{"compound": "Sn2Ge3Si3", "space_group": "#156", "method": "r2SCAN", "remark": "doubtful", "near-Fermi-level density of states (DOS, window half-width ≈ 0.2 eV) [states/eV per atom]": 0.023}
{"compound": "YbSi", "space_group": "#63", "system": "uniaxial strain ε = +1.6% along [100]", "method": "r2SCAN", "axial stress under uniaxial loading (tensile positive) [GPa]": 1.447}